DFT results

* orthorhombic dimolybdenum carbide (space group No. 58), (010) slab, 13.0 Å film: r2SCAN+SOC vacuum work function 3.72 eV [experimental value: Mo2C (phase not stated): work function = 4.74 eV]
* tetragonal YZrAs (space group No. 129), (100) slab, 4.1 Å film: r2SCAN vacuum work function 3.39 eV
* Mg2La3In (space group P4/mmm), (110) surface, 11.0 Å film: r2SCAN vacuum work function 3.20 eV
* hexagonal MgZnGa (space group No. 187), (11-20) slab, 8.7 Å film: PBEsol+D3(BJ) vacuum work function 4.26 eV
* rhombohedral Rh3Ga2Al2 (space group No. 166), (0001) slab, 6.7 Å film: r2SCAN vacuum work function 4.63 eV
* BaRh2In, (10-10)-cut slab, about 12 Å thick (on the ordered crystal's own axes), with Cu for the outermost Rh: HSE12 vacuum work function 3.22 eV
* tetragonal Mo8Cr (space group No. 139), (110) slab, 13.1 Å film: vdW-DF-C09 vacuum work function 4.45 eV
* hexagonal Au2Sb (space group No. 194), (0001) slab, 17.1 Å film: PBEsol vacuum work function 4.75 eV
* monoclinic V6C5 (space group No. 12), (110) slab, 12.5 Å film: vdW-DF2 vacuum work function 4.00 eV
* V10Mo (space group C2/m), (100) surface, 10.6 Å film: r2SCAN-L vacuum work function 3.63 eV
* trigonal Ag7Cu2 (space group No. 164), (10-10) slab, 9.8 Å film: PBEsol vacuum work function 4.44 eV
* Fe2Pd7 (space group Fmmm), (010) surface, 11.3 Å film: optPBE-vdW vacuum work function 5.01 eV
* orthorhombic MgTi4N5 (space group No. 71), (001) slab, 7.5 Å film: r2SCAN vacuum work function 3.12 eV
* CoPtSe4, neutral Co vacancy in a sheet, 36-atom cell: LDA (remark: doubtful) vacuum work function 5.46 eV
* PtNi4CuAl4 (space group Amm2), (010) surface, 7.6 Å film: HSE06 vacuum work function 4.77 eV
* BaCu2P2 (space group P4/nmm), (100) surface, 8.5 Å film: PBEsol vacuum work function 3.77 eV